Calculations on Sr on Si's site in beta-Si3N4 (P63/m) (charge -2, Sr relaxed off the site, like an interstitial beside a vacancy) with r2SCAN yield a 5th shortest Sr···N contact distance among N atoms adjacent to Sr or to its initial position of 4.04 angstrom and a stretching constant k(Sr–N) for the 5th nearest N among atoms neighboring Sr or its starting site of -0.4 eV/Å².